Calculated properties

Compound	Space group	System	Theory	Static k value	experiment
scheelite-type BaMoO4	-	-	DFT (r2SCAN)	9	static permittivity 9.3 (ceramic, microwave frequency)
Si2CN4	Aea2	+1.5% shear strain between [001] and [100]	r2SCAN+D3(BJ)-ATM	6	-
BeZnSe2	#122	-	DFT (r2SCAN)	9	-
SrLa2ZnO5	#140	-	r2SCAN+D3(BJ)-ATM	50	-